Simulation summary

optB88-vdW//r2SCAN+rVV10 gives the reaction MoF6 → MoF5* + F* at a full inhibitor layer of acetic acid (bound by AcOH + OH* → C2H3O2* + H2O; 3.4 per nm²), less one molecule per cell, on amorphous SiO₂ film surface with an areal OH density of 4.1/nm² (slab cell with a surface area of 1.45 nm²) (remark: not checked against measurements; an unconfirmed saddle; one patch of a glass that a learned potential made; the slab has a lower form) a transition-state energy (relative to the separated reactants) of 0.87 eV and an activation barrier (from the adsorbed state) of 1.17 eV.

optB88-vdW//r2SCAN+rVV10 predicts that the reaction [C6H13S]* + Mo(CO)6 → [C6H13S]Mo(CO)5* + CO at a full inhibitor layer of hexanethiol (bound by HexSH → C6H13S* + ½ H2; 6.1 per nm²), less one molecule per cell, on bare W(110) surface (slab cell with a surface area of 1.48 nm²) (remark: not checked against measurements; a lower path may exist; from a constrained structure, not a true saddle; the reference layer relaxed to a lower form; the top may be a constrained point on the way into the layer) has a transition-state energy (relative to the separated reactants) of 2.71 eV.

ωB97M-V//r2SCAN+rVV10 predicts that the reaction C5H9O2* + H2 → tBuCOOH + H* at a full inhibitor layer of pivalic acid (bound by tBuCOOH + NH2* → C5H9O2* + NH3; 3.4 per nm²) on a-Si₃N₄ surface bearing 4.3 NH₂ groups and 4.3 NH groups per nm² (slab cell with a surface area of 1.16 nm²) (remark: r2SCAN+rVV10 missed its lab check on layers' densities and losses; a higher saddle may lie on the way; its edge-sharing tetrahedra may be unusually reactive; one patch of a glass that a learned potential made; the slab has a lower form) has a transition-state energy (relative to the separated reactants) of 1.99 eV and a largest barrier from a minimum on the path itself of 1.99 eV.

rev-vdW-DF2//r2SCAN+rVV10 predicts that the reaction RuO4 → RuO4* (between the inhibitors) at a full inhibitor layer of butylphosphonic acid (bound by BuPO3H2 → PC4H10O3* + ½ H2; 5.7 per nm²), less one molecule per cell, on bare Ru(0001) surface (slab cell with a surface area of 1.57 nm²) (remark: not checked against measurements; other bonds change too; the reference layer relaxed to a lower form; the top may be a constrained point on the way into the layer) has a transition-state energy (relative to the separated reactants) of -0.97 eV.